Computed values

According to MACE-MPA-0 (machine-learned potential), Ba$_4$GeP (P4/mmm) (strained +3.6% in shear between [110] and [001]) has an elastic strain energy of 0.961 meV/atom and a shear stress of 0.209 GPa.
According to SevenNet-l3i5+D3(BJ) (machine-learned potential), TiP$_2$O$_6$F$_2$ (P-3m1) (under biaxial strain of +0.75% in the (0001) plane) has an elastic strain energy of 1.025 meV/atom and an average of the two in-plane principal stresses (tension taken as positive) of 1.676 GPa.